Computed values

DFT (r2SCAN) run on In3SnO6 (Ibca, No. 73) finished: formation energy = -1.72 eV/atom